Calculated properties

MgGeP2 in P-4m2, -1.5% uniaxial strain along [100], other dimensions held; r2SCAN meta-GGA; lowest ω$_{opt}$(Γ) (< 0 if imaginary) 104.7 1/cm
BrH$_{2}$La in R$\bar{3}$m; DFT-LDA; cell volume per atom 17.5 Å3/atom